Calculated properties

PbCdSSe [C2/m, no. 12] by SevenNet-0 (machine-learned potential) (remark: without LO-TO splitting) → highest-frequency Γ mode without LO–TO splitting 213 cm-1
In2Te [R-3m], at 4 GPa by vdW-DF-cx → DOS near E_F (about ±0.2 eV) 0.347 states/eV per atom